{"formula": "rutile TiO2", "sg": "P4_2/mnm", "case": "titanium monovacancy (VTi), charge -3, spin 1/2, about C1 symmetry, nucleus: Ti with 6 O at 1.75 to 2.14 Å, 1.98 Å from the atom with the most spin", "xc": "DD-PBE0 on HSE06 geometries", "remark": "this charge is never the stable one; the sign means little, as η is near 1", "quadrupole coupling constant eQV_zz/h for titanium-47 [MHz]": 20.9}